Simulation summary

Q: What does r²SCAN give for Pt8Te (space group I4/mmm, No. 139)?
A: The ΔEf is 0.0 eV per atom.

Task: estimate the r²SCAN result for MnCo2Ga3 (space group P4/mmm) (no spin).
Answer: ΔEf 0.0 eV per atom

Q: What does HSE06+D3 give for Hg3CdTe4 (space group P-43m, No. 215)?
A: The ΔEf is -0.3 eV per atom.

Q: What does r²SCAN give for tantalum oxide nitride (TaON) (space group C2/m, No. 12)?
A: The ΔEf is -2.1 eV per atom.

Q: What does r²SCAN give for Ta3Ru3Pt2 (space group Pmmm, No. 47)?
A: The ΔEf is -0.5 eV per atom.

Q: What does r²SCAN give for Fe5RhGa6 (space group Cmmm, No. 65)?
A: The ΔEf is -0.2 eV per atom.

Q: What does r²SCAN give for ringwoodite (dimagnesium silicate)?
A: The ΔEf is -3.0 eV per atom.
As measured, it has a formation enthalpy of -513.3 kcal/mol, or -3.18 eV/atom (spinel, 298 K).

Q: What does r²SCAN give for Ti8O13 (space group P-1, No. 2)?
A: The ΔEf is -3.2 eV per atom.

Q: What does B3LYP give for La16Bi15GaO48 (space group R3, No. 146)?
A: The ΔEf is -2.4 eV per atom.

Task: estimate the HSE06 result for thiogallate-type Hg2SnSe4.
Answer: ΔEf -0.4 eV per atom

Task: estimate the HSE06 result for cadmium metagermanate (CdGeO3) (space group C2/c, No. 15).
Answer: ΔEf -1.5 eV per atom

Q: What does r²SCAN give for Ba2CaSeO6 (space group Fm-3m, No. 225)?
A: The ΔEf is -2.4 eV per atom.

Task: estimate the r2SCAN+rVV10 result for Cd2TeSe (space group I-42d, No. 122).
Answer: ΔEf -0.6 eV per atom

Q: What does r2SCANh give for CdZn4Te5 (space group I-4, No. 82)?
A: The ΔEf is -0.6 eV per atom.

Q: What does r²SCAN give for LaZnGa3 (space group I-4m2, No. 119)?
A: The ΔEf is -0.6 eV per atom.

Q: What does r²SCAN give for MnFeAl (space group Pmmm, No. 47)?
A: The ΔEf is -0.1 eV per atom.

Task: estimate the r²SCAN result for AgZnInS3 (space group Cm, No. 8).
Answer: ΔEf -0.7 eV per atom

Task: estimate the r²SCAN result for terbium orthotantalate (TbTaO4) (space group I4_1/a, No. 88).
Answer: ΔEf -3.6 eV per atom

Q: What does r²SCAN give for BaGe3O4 (space group P-62c)?
A: The ΔEf is -1.8 eV per atom.

Task: estimate the r²SCAN result for Hf15RhC8N8 (space group P1, No. 1).
Answer: ΔEf -1.4 eV per atom

Q: What does r2SCANh give for MgZn7(O2)8 (space group R-3, No. 148)?
A: The ΔEf is -1.0 eV per atom.

Q: What does r²SCAN give for 1:2 ordered perovskite barium cobalt niobate?
A: The ΔEf is -3.0 eV per atom.

Q: What does r²SCAN give for TbRuGa3 (space group Pm-3m, No. 221)?
A: The ΔEf is -0.6 eV per atom.

Task: estimate the r2SCAN+U result for Nd8Cr7OsO24 (space group P-1, No. 2).
Answer: ΔEf -3.0 eV per atom

Q: What does r2SCAN+rVV10 give for CaZn4Te5 (space group P3m1, No. 156)?
A: The ΔEf is -0.7 eV per atom.

Task: estimate the r²SCAN result for Ag2CO3 (space group P21/m).
Answer: ΔEf -0.8 eV per atom
As measured, Ag2CO3 (P21/m) has a formation enthalpy of -506 kJ/mol (monoclinic, 298 K).

Q: What does r²SCAN give for LaPN2 (space group C2/c)?
A: The ΔEf is -1.2 eV per atom.

Task: estimate the r²SCAN result for GdIr3B2 (space group P6/mmm, No. 191).
Answer: ΔEf -0.7 eV per atom

Q: What does r²SCAN give for Mn3Pt7 (space group C2/m, No. 12)?
A: The ΔEf is -0.5 eV per atom.

Task: estimate the r²SCAN result for calcium metagermanate (CaGeO3) (space group Cmcm, No. 63).
Answer: ΔEf -2.4 eV per atom
In the lab, CaGeO3 (triclinic, P-1) shows a formation enthalpy of -1285.3 kJ/mol (298 K).

Task: estimate the r²SCAN result for NdCuS2 (space group P2_1/c, No. 14).
Answer: ΔEf -1.6 eV per atom

Task: estimate the r²SCAN result for MgSn2O5 (space group Cmcm, No. 63).
Answer: ΔEf -2.1 eV per atom